Calculations on Ga3AlAsP2Sb (Cm) with DFT-PBE yield a mixing energy relative to Ga3AlAs3Sb and Ga3AlP3Sb in the R3m structure of 1.455 meV/atom.